DFT results

Q: What does DFT-PBEsol give for SSc6Se5 in C2/m?
A: The elastic Debye temperature is 391.1 K.

Task: estimate the HISS result for Ba2F6Pb(001) surface in Immm (19.2-Å-thick slab).
Answer: ionization energy 6.57 eV

Task: estimate the GW (G0W0 from PBE) result for an antimony-on-phosphorus substitution in HgK2P2Rb2 in R-3m (1 of 8 replaced).
Answer: computed widest gap near the Fermi level 1.475 eV and computed gap between filled and empty levels 1.475 eV

Q: What does r²SCAN+SOC give for Se4TaZr in P-3m1?
A: The density of states within about 0.4 eV of the Fermi level is 0.357 states/eV per atom.

Q: What does r²SCAN+SOC give for Zr3Ti3NbN7 in R3m (remark: doubtful: it includes the strain energy of another functional's geometry)?
A: The energy of formation is -1.79 eV/atom.

Task: estimate the HSE12 result for KO2Sc in P63/mmc.
Answer: computed band gap 6.02 eV

Q: What does SevenNet-0 (machine-learned potential) give for Ba5S6Sr in C2/m?
A: The bulk modulus is 33 GPa.

Q: What does HSE03 give for the (110) surface of SrMgLaIn in F-43m (8.4 Å film)?
A: The density of states within about 0.2 eV of the Fermi level is 0.725 states/eV per atom.